First-principles data

| Crystal | Case | Method | Remark | Result |
|---|---|---|---|---|
| m-ZrO₂ (space group P21/c) with substitutional Y at 6.25% of cation sites and Cl at 3.12% of anion sites | cell and ions relaxed to zero stress, single Zr₃₀Y₂O₆₂Cl₂ SQS cell | r2SCAN+rVV10 | - | density ρ 5.801 g/cm^3; effective frequency of the polar phonons 335 1/cm |
| copper incorporated on the aluminum sublattice at the Σ5 (210) symmetric tilt grain boundary about [001] in CsCl-type RuAl | with 0.84 solute atoms per square nanometre | LAK + Landauer transport | the same calculation in r2SCAN missed its lab check on pure metals' clean boundaries; may not be converged | Δγ_GB (specific resistance change from the clean GB) -0.060 fΩ m²; areal resistance 1.89 fΩ m²; electron reflection coefficient R (mean) 71.5 %; Landauer–Büttiker conductance per unit area 0.3785 ×10¹⁵ S/m² |